Computed values

monoclinic C₁₃H₁₁F₆N₄P (P2₁/m) by r2SCAN+rVV10 → number of electrons in occupied 2p states per N atom 3.3, occupied N 2p band center relative to the valence band maximum -4.61 eV, number of electrons in occupied 2p states per F atom 5.6, occupied F 2p band center relative to the valence band maximum -4.56 eV
triclinic C₄H₁₀CaN₈O₆ (P-1) by r2SCAN+rVV10 → number of electrons in occupied 1s states per H atom 0.4, occupied H 1s band center relative to the valence band maximum -7.53 eV
monoclinic Sc₅Te₆ (C2/m) by r2SCAN+rVV10 → number of electrons in occupied 3d states per Sc atom 1.9, occupied Sc 3d band center relative to the Fermi level -3.00 eV, number of electrons in occupied 5s states per Te atom 1.7, occupied Te 5s band center relative to the Fermi level -12.37 eV, number of electrons in occupied 5p states per Te atom 4.7, occupied Te 5p band center relative to the Fermi level -4.01 eV
rhombohedral As₃Sn (R-3m) by r2SCAN → number of electrons in occupied 4p states per As atom 3.3, occupied As 4p band center relative to the Fermi level -3.68 eV
tetragonal Al₄GaPd₃Sr₂ (P-4m2) by r2SCAN → number of electrons in occupied 3p states per Al atom 2.2, occupied Al 3p band center relative to the Fermi level -2.73 eV
tetragonal In₈La₂Mn (P4/mmm) by r2SCAN → number of electrons in occupied 5d states per La atom 2.5, occupied La 5d band center relative to the Fermi level -2.25 eV, number of electrons in occupied 4f states per La atom 0.1, occupied La 4f band center relative to the Fermi level -1.17 eV, number of electrons in occupied 3d states per Mn atom 5.6, occupied Mn 3d band center relative to the Fermi level -3.24 eV
orthorhombic Co₂Ni (Pnma) by r2SCAN → number of electrons in occupied 3d states per Co atom 7.7, occupied Co 3d band center relative to the Fermi level -2.97 eV, number of electrons in occupied 3d states per Ni atom 8.8, occupied Ni 3d band center relative to the Fermi level -2.33 eV
tetragonal O₁₀Pb₂RbTa₃ (P4/mmm) by r2SCAN → number of electrons in occupied 4p states per Rb atom 6.0, occupied Rb 4p band center relative to the valence band maximum -9.28 eV, number of electrons in occupied 6s states per Pb atom 1.9, occupied Pb 6s band center relative to the valence band maximum -5.50 eV, number of electrons in occupied 6p states per Pb atom 0.8, occupied Pb 6p band center relative to the valence band maximum -3.47 eV
KTP-type potassium germanyl phosphate by r2SCAN → number of electrons in occupied 3p states per K atom 6.0, occupied K 3p band center relative to the valence band maximum -11.06 eV, number of electrons in occupied 4s states per Ge atom 0.6, occupied Ge 4s band center relative to the valence band maximum -8.40 eV, number of electrons in occupied 4p states per Ge atom 1.0, occupied Ge 4p band center relative to the valence band maximum -5.54 eV
monoclinic AlBa₂CuF₉ (P2₁) by r2SCAN+U → number of electrons in occupied 5p states per Ba atom 5.9, occupied Ba 5p band center relative to the valence band maximum -9.87 eV, number of electrons in occupied 3d states per Cu atom 9.1, occupied Cu 3d band center relative to the valence band maximum -3.09 eV, number of electrons in occupied 3p states per Al atom 0.5, occupied Al 3p band center relative to the valence band maximum -4.73 eV
tetragonal Cl₅K₂RbZn (I4/mcm) by r2SCAN+rVV10 → number of electrons in occupied 4p states per Rb atom 6.0, occupied Rb 4p band center relative to the valence band maximum -8.81 eV, number of electrons in occupied 3p states per K atom 6.0, occupied K 3p band center relative to the valence band maximum -11.61 eV, number of electrons in occupied 3d states per Zn atom 10, occupied Zn 3d band center relative to the valence band maximum -5.39 eV
K3Pa3PuSe8 (R-3m) by r2SCAN+rVV10 → number of electrons in occupied 5f states per Pu atom 5.5, occupied Pu 5f band center relative to the Fermi level -0.93 eV, number of electrons in occupied 4p states per Se atom 4.6, occupied Se 4p band center relative to the Fermi level -3.57 eV
rhombohedral IrNi₂O₆Tl (R3) by r2SCAN+U → number of electrons in occupied 5d states per Ir atom 6.4, occupied Ir 5d band center relative to the Fermi level -4.35 eV, number of electrons in occupied 2p states per O atom 5.0, occupied O 2p band center relative to the Fermi level -4.15 eV
tetragonal AlInSe₂ (I4/mcm) by r2SCAN+rVV10 → number of electrons in occupied 5s states per In atom 1.3, occupied In 5s band center relative to the Fermi level -4.40 eV, number of electrons in occupied 5p states per In atom 1.5, number of electrons in occupied 3p states per Al atom 1.7, number of electrons in occupied 4p states per Se atom 4.6, occupied Se 4p band center relative to the Fermi level -3.29 eV
monoclinic BaBrSb (P2₁/m) by r2SCAN+rVV10 → number of electrons in occupied 4p states per Br atom 5.8, occupied Br 4p band center relative to the Fermi level -4.72 eV
monoclinic Br₂Ga₂I₆Pd (C2/m) by r2SCAN+rVV10 → number of electrons in occupied 4d states per Pd atom 9.1, occupied Pd 4d band center relative to the valence band maximum -1.78 eV, number of electrons in occupied 4s states per Ga atom 1.1, occupied Ga 4s band center relative to the valence band maximum -6.91 eV, number of electrons in occupied 4p states per Ga atom 1.7, number of electrons in occupied 5p states per I atom 5.1